We ran r²SCAN on a (331) slab of Cu₇Pt (space group Fm3̄m) and found that its surface energy is 1.8 J/m2.
When a (010) slab of GaY₅SiS₃ (space group Cm) is calculated with r²SCAN, the surface energy is 0.8 J/m2.
When the (10-13) surface of Zn2Ge2Te5 (space group P-3m1) is calculated with r2SCAN+rVV10, the surface energy is 0.3 J/m2.
When a (010) slab of Zr₇La₈SrN₁₆ (space group P1̄) is calculated with r²SCAN, the surface energy is 1.1 J/m2.
We ran r²SCAN on a (100) slab of RuMn₂V₅ (space group P4/mmm) and found that its surface energy is 2.7 J/m2.
When a (130) slab of Bi₅PtSr₈ (space group I4̄) is calculated with r2SCAN+rVV10, the surface energy is 0.6 J/m2.
When a (0001) slab of ThLa₂ (space group P3̄m1) is calculated with r2SCAN+rVV10, the surface energy is 0.8 J/m2.
When a (331) slab of ZnPt₄Y (space group F4̄3m) is calculated with GGA-PBEsol, the surface energy is 1.7 J/m2.